DFT results

Within DFT-r2SCAN, an O atom (bonded to 3 In and 1 Zn at 2.01 to 2.23 Å) in amorphous In-Ga-Zn-O (In:Ga:Zn = 2:1:1) (quenched structure 7, no defects) (remark: such values missed their lab check; a learned potential made the glass) is found to have a quadrupole coupling C_Q of ¹⁷O of -1.77 MHz and a field-gradient asymmetry η of 0.76.
Within LAK on r2SCAN geometries, an O atom (bonded to 1 Ga and 2 Zn; 3.72 Å from the defect) at interstitial H (charge -1; as a hydroxyl; nearest metals Zn at 2.4 Å, Zn at 2.6 Å, Zn at 2.6 Å, Ga at 2.7 Å and In at 2.7 Å) in amorphous In-Ga-Zn-O (In:Ga:Zn = 1:1:4) (remark: such values missed their lab check; a learned potential made the glass; the structure isn't a minimum in HSE06; it may ionize in a larger cell; metals trap two of the electrons, and in HSE06 such forms are almost never as stable as charge +1) is found to have a quadrupole coupling C_Q of ¹⁷O of 3.88 MHz.
An O atom (bonded to 1 In, 1 Ga and 2 Zn; 3.06 Å from the defect) at interstitial H (charge +1; as a hydroxyl; nearest metals Ga at 2.5 Å, Zn at 2.7 Å, Zn at 2.7 Å, In at 2.8 Å and Zn at 2.8 Å) in a-InGaZnO4 model prepared by cooling at 3 K/ps was studied in DFT-r2SCAN (remark: such values missed their lab check; a learned potential made the glass), where its quadrupole coupling C_Q of ¹⁷O equals -2.91 MHz and its field-gradient asymmetry η equals 0.73.
Within r2SCAN with semicore states, an O atom (bonded to 2 Ga and 1 Zn at 1.83 to 1.96 Å) in amorphous gallium-zinc oxide (5:1 Ga:Zn) (quenched structure 2, no defects) (remark: such values missed their lab check; a learned potential made the glass) is found to have a quadrupole coupling C_Q of ¹⁷O of 5.12 MHz.
An O atom (bonded to 3 In and 1 Ga at 1.96 to 2.42 Å) in amorphous In-Ga oxide (In:Ga = 2:1) (defect-free, quenched sample 2) was studied in r2SCAN with semicore states (remark: such values missed their lab check; a learned potential made the glass), where its quadrupole coupling C_Q of ¹⁷O equals 3.60 MHz.
Within DFT-r2SCAN, an O atom (bonded to 4 Zn; 3.58 Å from the defect) at interstitial H (charge -1; as a hydroxyl; nearest metals Zn at 2.0 Å, Zn at 2.2 Å, Zn at 2.6 Å, In at 2.6 Å and Zn at 2.7 Å) in amorphous In-Zn oxide (In:Zn = 1:3) (remark: such values missed their lab check; a learned potential made the glass; it may ionize in a larger cell; metals trap two of the electrons, and in HSE06 such forms are almost never as stable as charge +1) is found to have a quadrupole coupling C_Q of ¹⁷O of -1.18 MHz and a field-gradient asymmetry η of 0.41.
Within HSE06 on r2SCAN geometries, an O atom (neighbours Ga at 1.78 Å (which has 4 O), Ga at 1.82 Å (4 O); 2.53 Å from the defect) at interstitial H (charge -1; as H on metal; nearest metals Ga at 1.6 Å, Ga at 2.2 Å, Ga at 2.5 Å, Ga at 2.6 Å and Ga at 3.2 Å) in am-Ga2O3 (remark: such values missed their lab check; a learned potential made the glass; usually not the lowest form at this charge; includes a lasting rearrangement of the glass; the sign means little, as η is near 1) is found to have a quadrupole coupling C_Q of ¹⁷O of -5.04 MHz and a field-gradient asymmetry η of 0.92.
Within DFT-r2SCAN, an O atom (bonded to 2 In, 1 Ga and 1 Zn at 1.85 to 2.32 Å) in amorphous In-Ga-Zn-O (In:Ga:Zn = 1:3:6) (quenched structure 1, no defects) (remark: such values missed their lab check; a learned potential made the glass) is found to have a quadrupole coupling C_Q of ¹⁷O of 2.24 MHz and a field-gradient asymmetry η of 0.89.
Within DFT-r2SCAN, an O atom (bonded to 4 In; 3.23 Å from the defect) at an O vacancy (charge +2; the missing O was bonded to 2 In, 1 Ga and 1 Zn; nearest metals Zn at 1.8 Å, Ga at 2.5 Å, In at 2.6 Å, In at 2.7 Å and Zn at 3.5 Å) in amorphous In-Ga-Zn-O (In:Ga:Zn = 4:2:3) (remark: such values missed their lab check; a learned potential made the glass; the structure isn't a minimum in HSE06) is found to have a quadrupole coupling C_Q of ¹⁷O of 1.30 MHz and a field-gradient asymmetry η of 0.77.
Within HSE06 on r2SCAN geometries, an O atom (neighbours Zn at 1.97 Å (which has 5 O), Zn at 1.98 Å (3 O), In at 2.06 Å (5 O), Zn at 2.43 Å (4 O); 2.81 Å from the defect) at interstitial H (charge -1; as H on metal; nearest metals Zn at 1.6 Å, Zn at 1.7 Å, In at 2.7 Å, In at 3.4 Å and Ga at 3.6 Å) in amorphous In-Ga-Zn-O (In:Ga:Zn = 5:1:6) (remark: such values missed their lab check; a learned potential made the glass; usually not the lowest form at this charge; includes a lasting rearrangement of the glass) is found to have a quadrupole coupling C_Q of ¹⁷O of 4.49 MHz and a field-gradient asymmetry η of 0.72.
Within DFT-r2SCAN, an O atom (bonded to 2 In and 1 Ga; 2.41 Å from the defect) at interstitial H (charge +1; as a hydroxyl; nearest metals In at 2.6 Å, In at 2.7 Å, In at 2.7 Å, Ga at 2.9 Å and In at 3.0 Å) in amorphous In-Ga-Zn-O (In:Ga:Zn = 10:1:1) (remark: such values missed their lab check; a learned potential made the glass; the sign means little, as η is near 1) is found to have a quadrupole coupling C_Q of ¹⁷O of 3.90 MHz and a field-gradient asymmetry η of 0.94.
Within DFT-r2SCAN, an O atom (bonded to 3 Ga; 3.46 Å from the defect) at an O vacancy (charge +2; the missing O was bonded to 3 Ga; nearest metals Ga at 2.0 Å, Ga at 2.2 Å, Ga at 2.3 Å, Ga at 3.2 Å and Ga at 3.9 Å) in amorphous indium-gallium oxide (1:5 In:Ga) (remark: such values missed their lab check; a learned potential made the glass) is found to have a quadrupole coupling C_Q of ¹⁷O of -4.72 MHz and a field-gradient asymmetry η of 0.29.
An O atom (bonded to 3 Ga at 1.86 Å) in amorphous In-Ga-Zn oxide (In:Ga:Zn = 1:3:2) (defect-free, quenched sample 1) was studied in r2SCAN with semicore states (remark: such values missed their lab check; a learned potential made the glass), where its quadrupole coupling C_Q of ¹⁷O equals 5.89 MHz.
Within LAK on r2SCAN geometries, an O atom (bonded to 1 In and 2 Zn; to 2 In and 2 Zn without the defect; 3.11 Å from the defect) at an O vacancy holding two H (charge +2; as one H on metal and a hydroxyl; the missing O was bonded to 1 In and 3 Zn; nearest metals Zn at 1.7 Å, Zn at 2.2 Å, Zn at 2.2 Å, In at 2.5 Å and Zn at 3.0 Å) in amorphous In-Ga-Zn oxide (In:Ga:Zn = 2:1:3) (remark: such values missed their lab check; a learned potential made the glass) is found to have a quadrupole coupling C_Q of ¹⁷O of -3.46 MHz.
Within DFT-r2SCAN, an O atom (bonded to 4 In at 2.19 to 2.22 Å) in amorphous In-Zn oxide (In:Zn = 2:1) (defect-free, quenched sample 2) (remark: such values missed their lab check; a learned potential made the glass) is found to have a quadrupole coupling C_Q of ¹⁷O of -1.81 MHz and a field-gradient asymmetry η of 0.64.
Within HSE06 on r2SCAN geometries, an O atom (bonded to 2 In and 1 Ga; 3.23 Å from the defect) at an O vacancy (charge +2; the missing O was bonded to 2 In and 1 Ga; nearest metals In at 2.0 Å, In at 2.4 Å, Ga at 2.6 Å, Ga at 3.0 Å and Ga at 3.4 Å) in amorphous In-Ga-Zn-O (In:Ga:Zn = 3:2:1) (remark: such values missed their lab check; a learned potential made the glass) is found to have a quadrupole coupling C_Q of ¹⁷O of 4.82 MHz.
An O atom (bonded to 1 In and 2 Ga; 3.29 Å from the defect) at interstitial H (charge -1; as H on metal; nearest metals In at 1.8 Å, In at 2.1 Å, Zn at 2.6 Å, Ga at 3.1 Å and In at 3.2 Å) in amorphous In-Ga-Zn-O (In:Ga:Zn = 3:1:2) was studied in DFT-r2SCAN (remark: such values missed their lab check; a learned potential made the glass; usually not the lowest form at this charge), where its quadrupole coupling C_Q of ¹⁷O equals 5.50 MHz and its field-gradient asymmetry η equals 0.31.
Within LAK on r2SCAN geometries, an O atom (bonded to 1 In, 2 Ga and 1 Zn; 3.48 Å from the defect) at interstitial H (charge -1; as H on metal; nearest metals In at 1.8 Å, Ga at 1.9 Å, Zn at 3.3 Å, In at 3.4 Å and In at 3.4 Å) in amorphous In-Ga-Zn-O (In:Ga:Zn = 2:2:1) (remark: such values missed their lab check; a learned potential made the glass; usually not the lowest form at this charge; includes a lasting rearrangement of the glass) is found to have a quadrupole coupling C_Q of ¹⁷O of -2.72 MHz.
An O atom (bonded to 1 Ga and 2 Zn; 2.60 Å from the defect) at an O vacancy holding two H (charge 0; as two H on metals; the missing O was bonded to 2 In and 2 Zn; nearest metals Zn at 1.8 Å, In at 2.2 Å, In at 2.4 Å, Zn at 3.0 Å and Ga at 3.4 Å) in amorphous In-Ga-Zn-O (In:Ga:Zn = 1:1:2) was studied in DFT-r2SCAN (remark: such values missed their lab check; a learned potential made the glass; the sign means little, as η is near 1), where its quadrupole coupling C_Q of ¹⁷O equals 3.51 MHz and its field-gradient asymmetry η equals 0.93.
An O atom (bonded to 2 In and 1 Ga; 3.19 Å from the defect) at an O vacancy (charge 0; the missing O was bonded to 1 In and 2 Ga; nearest metals In at 1.6 Å, Ga at 1.7 Å, Ga at 2.1 Å, Ga at 3.5 Å and Ga at 3.7 Å) in amorphous In-Ga-Zn-O (In:Ga:Zn = 1:2:1) was studied in HSE06 on r2SCAN geometries (remark: such values missed their lab check; a learned potential made the glass), where its quadrupole coupling C_Q of ¹⁷O equals 4.16 MHz.
An O atom (bonded to 1 In, 1 Ga and 2 Zn; 2.85 Å from the defect) at interstitial H (charge +1; as a hydroxyl; nearest metals Ga at 2.4 Å, Zn at 2.7 Å, Zn at 2.8 Å, Zn at 2.9 Å and Ga at 3.0 Å) in amorphous In-Ga-Zn-O (In:Ga:Zn = 3:1:1) was studied in HSE06 on r2SCAN geometries (remark: such values missed their lab check; a learned potential made the glass), where its quadrupole coupling C_Q of ¹⁷O equals 3.09 MHz.
Within LAK on r2SCAN geometries, an O atom (bonded to 2 In and 2 Ga; 3.84 Å from the defect) at interstitial H (charge -1; as a hydroxyl; nearest metals Ga at 2.4 Å, Ga at 2.5 Å, Ga at 2.5 Å, Ga at 2.8 Å and In at 2.9 Å) in amorphous indium-gallium oxide (1:1 In:Ga) (remark: such values missed their lab check; a learned potential made the glass; it may ionize in a larger cell; metals trap two of the electrons, and in HSE06 such forms are almost never as stable as charge +1; includes a lasting rearrangement of the glass; the sign means little, as η is near 1) is found to have a quadrupole coupling C_Q of ¹⁷O of 2.99 MHz.
An O atom (bonded to 2 In and 2 Ga; 3.32 Å from the defect) at an O vacancy (charge 0; the missing O was bonded to 2 In and 1 Ga; nearest metals Ga at 1.6 Å, In at 1.9 Å, In at 2.4 Å, Ga at 3.0 Å and Ga at 3.4 Å) in amorphous In-Ga oxide (In:Ga = 1:2) was studied in LAK on r2SCAN geometries (remark: such values missed their lab check; a learned potential made the glass), where its quadrupole coupling C_Q of ¹⁷O equals 2.29 MHz.
An O atom (bonded to 3 In and 1 Zn; 2.82 Å from the defect) at an O vacancy holding two H (charge +2; as one H on metal and a hydroxyl; the missing O was bonded to 3 In; nearest metals In at 2.1 Å, In at 2.1 Å, In at 2.3 Å, In at 3.4 Å and In at 3.6 Å) in amorphous indium-zinc oxide (5:1 In:Zn) was studied in LAK on r2SCAN geometries (remark: such values missed their lab check; a learned potential made the glass; includes a lasting rearrangement of the glass), where its quadrupole coupling C_Q of ¹⁷O equals 2.82 MHz.